crystal & system & theory & remark & stable charge state q for all Fermi levels in the 4H-SiC gap [e] \\
\hline
an O vacancy near the interface of SiO2 on the polar faces of 4H-SiC (model 3) & 3.1 Å into the amorphous SiO2 from interface 2, the C face, (000-1), of 4H-SiC against SiO2, at a site bonded to 2 Si & HISS & one site in one model; shallow levels aren't counted & 0.00 \\